{"compound": "NiAs-type magnesium selenide", "method": "HSE06 with spin-orbit coupling where it matters, averaged at 300 K, over all directions", "average effective mass of holes with the HSE06 hybrid functional [m_0]": 1.09}
{"compound": "SrCaAl4Te8", "space_group": "P422, no. 89", "system": "carriers: holes", "method": "HSE06 with spin-orbit coupling where it matters, averaged at 300 K, over all directions", "average effective mass of holes with the HSE06 hybrid functional [m_0]": 0.51}
{"compound": "lead iodide", "space_group": "Cccm, no. 66", "system": "carriers: holes", "method": "HSE06 with spin-orbit coupling where it matters, averaged at 300 K, over all directions", "average effective mass of holes with the HSE06 hybrid functional [m_0]": 0.41}
{"compound": "AgZnBeAlTe4", "space_group": "Pc, no. 7", "system": "carriers: holes", "method": "HSE06 with spin-orbit coupling where it matters, averaged at 300 K, over all directions", "average effective mass of holes with the HSE06 hybrid functional [m_0]": 0.52}
{"compound": "InAlP2", "space_group": "Pmc21", "method": "HSE06 with spin-orbit coupling where it matters, averaged at 300 K, over all directions", "average effective mass of holes with the HSE06 hybrid functional [m_0]": 0.60}
{"compound": "Mg4InPTe4", "space_group": "P2_1, no. 4", "system": "carriers: holes", "method": "HSE06 with spin-orbit coupling where it matters, averaged at 300 K, over all directions", "average effective mass of holes with the HSE06 hybrid functional [m_0]": 0.86}
{"compound": "SrBePH", "space_group": "P3m1", "method": "HSE06 with spin-orbit coupling where it matters, averaged at 300 K, over all directions", "average effective mass of holes with the HSE06 hybrid functional [m_0]": 0.69}
{"compound": "SrMg2As2", "space_group": "Pnma, no. 62", "method": "HSE06 with spin-orbit coupling where it matters, averaged at 300 K, over all directions", "average effective mass of holes with the HSE06 hybrid functional [m_0]": 0.88}
{"compound": "CuAlTe2", "space_group": "I-42d", "method": "HSE06 with spin-orbit coupling where it matters, averaged at 300 K, over all directions", "average effective mass of holes with the HSE06 hybrid functional [m_0]": 0.51}
{"compound": "Ga3PSe3", "space_group": "C222_1, no. 20", "system": "carriers: holes", "method": "HSE06 with spin-orbit coupling where it matters, averaged at 300 K, over all directions", "average effective mass of holes with the HSE06 hybrid functional [m_0]": 0.65}
{"compound": "MgBe4Se2S3", "space_group": "Imm2, no. 44", "method": "HSE06 with spin-orbit coupling where it matters, averaged at 300 K, over all directions", "average effective mass of holes with the HSE06 hybrid functional [m_0]": 0.51}
{"compound": "Cu2BeSnSe4", "space_group": "I-4, no. 82", "method": "HSE06 with spin-orbit coupling where it matters, averaged at 300 K, over all directions", "average effective mass of holes with the HSE06 hybrid functional [m_0]": 0.72}
{"compound": "In3Al2P5", "space_group": "Imm2, no. 44", "method": "HSE06 with spin-orbit coupling where it matters, averaged at 300 K, over all directions", "average effective mass of holes with the HSE06 hybrid functional [m_0]": 0.42}
{"compound": "CdGa2P4H4", "space_group": "I-4, no. 82", "method": "HSE06 with spin-orbit coupling where it matters, averaged at 300 K, over all directions", "average effective mass of holes with the HSE06 hybrid functional [m_0]": 0.83}
{"compound": "Mg2BeTe3", "space_group": "Cmc2_1, no. 36", "system": "carriers: holes", "method": "HSE06 with spin-orbit coupling where it matters, averaged at 300 K, over all directions", "average effective mass of holes with the HSE06 hybrid functional [m_0]": 0.80}
{"compound": "Be2TeSe", "space_group": "I-42d, no. 122", "method": "HSE06 with spin-orbit coupling where it matters, averaged at 300 K, over all directions", "average effective mass of holes with the HSE06 hybrid functional [m_0]": 0.55}
{"compound": "CaThN2", "space_group": "R-3m, no. 166", "method": "HSE06 with spin-orbit coupling where it matters, averaged at 300 K, over all directions", "average effective mass of holes with the HSE06 hybrid functional [m_0]": 0.99}
{"compound": "AgGaSi3H2Cl3", "space_group": "P-1, no. 2", "system": "carriers: holes", "method": "HSE06 with spin-orbit coupling where it matters, averaged at 300 K, over all directions", "average effective mass of holes with the HSE06 hybrid functional [m_0]": 0.54}
{"compound": "CuAlSeS", "space_group": "I2_12_12_1, no. 24", "method": "HSE06 with spin-orbit coupling where it matters, averaged at 300 K, over all directions", "average effective mass of holes with the HSE06 hybrid functional [m_0]": 1.20}
{"compound": "Be4ZrN4", "space_group": "Cmcm, no. 63", "method": "HSE06 with spin-orbit coupling where it matters, averaged at 300 K, over all directions", "average effective mass of holes with the HSE06 hybrid functional [m_0]": 1.42}
{"compound": "Zn2Be2SeS3", "space_group": "Pmn2_1, no. 31", "system": "carriers: holes", "method": "HSE06 with spin-orbit coupling where it matters, averaged at 300 K, over all directions", "average effective mass of holes with the HSE06 hybrid functional [m_0]": 0.68}
{"compound": "CaMg2AsP", "space_group": "P21/c", "method": "HSE06 with spin-orbit coupling where it matters, averaged at 300 K, over all directions", "average effective mass of holes with the HSE06 hybrid functional [m_0]": 0.47}
{"compound": "Ag2SnCl4", "space_group": "Fmm2", "method": "HSE06 with spin-orbit coupling where it matters, averaged at 300 K, over all directions", "average effective mass of holes with the HSE06 hybrid functional [m_0]": 0.54}
{"compound": "AlSi3C3N", "space_group": "Pmn2_1, no. 31", "system": "carriers: holes", "method": "HSE06 with spin-orbit coupling where it matters, averaged at 300 K", "average effective mass of holes with the HSE06 hybrid functional [m_0]": 0.69}